Simulation summary

| compound | space group | theory | result |
|---|---|---|---|
| ScAgGe | P63mc | BEEF-vdW | crystallographic density Dx 6.43 g cm⁻³; electronic density of states at the Fermi level N(EF) 0.18 per eV per atom |
| Na2BiCuBr6 | R3, no. 146 | r2SCAN+rVV10 | V/N 29.5 Å3/atom |
| CaAuCl3 | P2/m, no. 10 | PBE0 | calculated band gap 5.61 eV |
| MgNiN | P-6m2, no. 187 | r2SCAN+rVV10 | calculated band gap 0.00 eV |
| CoTiO3 | R-3 | derived from harmonic phonons (r2SCAN+U, with PBEsol+U's Born charges) | harmonic volumetric heat capacity at 298 K (r2SCAN+U) 3.04 MJ/(m³·K) |
| sodium tetrathiophosphate | I-43m, no. 217 | r2SCAN+rVV10 | net magnetization 0.00 μB per atom |
| Nb2TcOs | Fm-3m, no. 225 | phonons alone in PBEsol, at 300 K | electron mean free path λ (300 K) 3.9 nm |
| AuAlTe2 | I-42d | r2SCAN | ion-clamped dielectric constant (r²SCAN) 10.47 |
| beta-barium fluorozirconate | - | r2SCAN | high-frequency dielectric constant 2.45; lowest zone-center optical phonon frequency -11 cm⁻¹; highest phonon frequency at Γ with the non-analytical term correction 594 cm⁻¹ |
| KAsH2 | Cm, no. 8 | r2SCAN+rVV10 | crystallographic density Dx 2.32 g cm⁻³; energy above the lowest-energy combination of other phases 5 meV per atom; cohesion energy 2.46 eV atom⁻¹ |
| Ca3HfBi5 | P63/mcm | r2SCAN+rVV10 | V/N 28.8 Å3/atom |
| MgAl2Te4 | R-3m, no. 166 | r2SCAN+rVV10 with independent particles and HSE06's gap, at long wavelengths | independent-particle birefringence Δn in the long-wavelength limit 0.142; index of refraction n(λ → ∞) at the independent-particle level 2.66 |
| CrSeS | C2/m, no. 12 | r2SCAN+rVV10 | electron density-of-states effective mass 0.97 m0; smallest principal value of the conduction-band effective mass tensor 0.17 m0; electron effective mass in the heaviest direction 2.79 m0; energy of the next band above the CBM at the same k-point, relative to the CBM 0.40 eV; hole density-of-states effective mass 1.39 m0; mh* along the lightest direction 0.23 m0 |
| Ba3MgTe2F4 | I-4m2, no. 119 | r2SCAN | V/N 25.8 Å3/atom |
| RbSbO2 | C2/c | r2SCAN | crystallographic density Dx 4.71 g cm⁻³; energy above the lowest-energy combination of other phases -37 meV per atom; cohesion energy 3.88 eV atom⁻¹ |
| La5AcIn2 | I4/mmm, no. 139 | anisotropic Eliashberg theory in PBEsol | Tc obtained by solving the anisotropic Eliashberg equations 9.6 K |